Computed values

r2SCAN gives the tetragonal Fe5Pt3(1 0 0) surface [I4/mmm, No. 139] a surface energy of 2.15 J/m².
HSE06+D3 predicts that tetragonal Cu5Se3 [P4_2/mnm, No. 136] has a net moment of 0.11 μB per atom.
r2SCAN+rVV10 gives YP [P-6m2] a net moment of 0.00 μB per atom.
r2SCAN gives L10 MnGa [P4/mmm, No. 123] a density of 7.33 g/cm³, an energy above competing phases of -54 meV/atom, a cohesive energy of 3.27 eV/atom and a states at Fermi level of 0.33 per eV per atom.
r2SCAN+rVV10 predicts that triclinic TbInSiO5 [P-1, No. 2] has a density of 6.44 g/cm³ and an energy above competing phases of 9 meV/atom.
r2SCAN predicts that Hf2Mn3Al [R-3m] has a largest atomic moment of 3.25 μB, a magnetisation of 0.00 T, a size of the spin polarisation at Fermi level of 0.00 % and a lead of parallel spins over the best other order of -85.3 meV per magnetic atom.
r2SCAN gives Co2Hf2NbN5 [P21/m] a density of 9.94 g/cm³, an energy above competing phases of 115 meV/atom and a cohesive energy of 6.30 eV/atom.
r2SCAN+DMFT at 600 K with a fixed double counting, paramagnetic gives hexagonal Zr2Mn3Au [P6_3/mmc, No. 194] (double counting: fixed, bands: r2scan, kelvin: 600) a paramagnet's gap by DMFT of 0.0 eV, a lasting local moment by DMFT of 2.19 μB and an instantaneous local moment by DMFT of 2.89 μB.
r2SCAN gives Tl5PbSi3 [P-3m1] a volume of 27.7 Å³ per atom.
r2SCAN gives orthorhombic W4B [Cmcm, No. 63] a density of 18.08 g/cm³, an energy above competing phases of 16 meV/atom, a cohesive energy of 7.76 eV/atom and a states at Fermi level of 0.39 per eV per atom.
r2SCAN+rVV10 gives triclinic IrSbTe4 [P1, No. 1] a volume of 30.0 Å³ per atom.
r2SCAN gives the tetragonal Hf8N5(0 0 1) surface [P-4m2, No. 115] a surface energy of 1.73 J/m².